First-principles data

When Ru(dmpd)2 adsorbed on Ru(0001) precovered with 0.6 dmpd per nm² (1.59 nm² cell, dmpd: 2,4-dimethylpentadienyl) is calculated with rev-vdW-DF2, the minimum bond length from adsorbed-species carbon to surface ruthenium is 2.16 angstrom, the minimum bond length from adsorbed-species hydrogen to surface ruthenium is 2.01 angstrom, the max. Ru-C bond length (adsorbate) is 2.36 angstrom, the longest C–C bond in the adsorbed species is 1.52 angstrom and the max. C-H bond length (adsorbate) is 1.16 angstrom. When CH3N(CH2)CH3 adsorbed on the Al/Ru-terminated RuAl(110) surface is calculated with rev-vdW-DF2, the minimum bond length from adsorbed-species carbon to surface ruthenium is 2.21 angstrom, the minimum bond length from adsorbed-species carbon to surface aluminum is 2.48 angstrom, the minimum bond length from adsorbed-species nitrogen to surface ruthenium is 2.17 angstrom, the intra-adsorbate C–H bond length is 1.15 angstrom and the max. C-N bond length (adsorbate) is 1.48 angstrom.